First-principles data

ordered In₀.₅Ga₀.₅Bi (P4̄m2) by TPSS (remark: doubtful) → electronic DOS in a window of about ±0.2 eV centered on the Fermi energy 0.245 states/eV per atom
HfRuMoN₃ (I4mm), under an applied pressure of 8 GPa by SevenNet-0 (machine-learned potential) (remark: doubtful: it relaxed to a cell whose proportions differ from the given one's by over 8%) → average volume per atom 10.7 Å³ per atom